RuPd₂O₆ in P-31m, No. 162; LDA (remark: doubtful: it includes the strain energy of another functional's geometry); formation energy per atom -0.75 eV per atom
MnCoSn4, (100) film, about 10 Å thick; r²SCAN; magnetization M 0.73 μB per atom
CaPtCuGa2 in P4/nmm, (100) surface, 4.3 Å film; r²SCAN+SOC (remark: doubtful: it includes the strain energy of another functional's geometry); γ_surf 1.11 J/m2
Rh₂Pd₇ in P-31m, No. 162, neutral Rh antisite on the Pd site (next to 6 Pd and 6 Rh), 27 atoms/cell; r²SCAN; mean radial displacement of the defect's first coordination shell (positive outward) -0.020 Å; maximum host-atom displacement Δr_max 0.038 Å
TaNbC₂ in P-6m2, No. 187, neutral native C interstitial, 32-site supercell, all Δμ = 0 relative to the elemental phases; r²SCAN (remark: doubtful); E_f 3.06 eV
Ag₂BC₁₁F₁₀ in Cm, No. 8, pair in the middle configuration; r²SCAN+D3(BJ); minimum B–B separation 2.706 Å
Ni₃Cu in R-3m, No. 166, (11-20) facet, 7.4 Å thick layer; BEEF-vdW (remark: doubtful: it includes the strain energy of another functional's geometry); γ_surf 2.07 J/m2
Ti₃ZnC in R-3m, No. 166; r²SCAN+D3(BJ); theoretical band gap 0.00 eV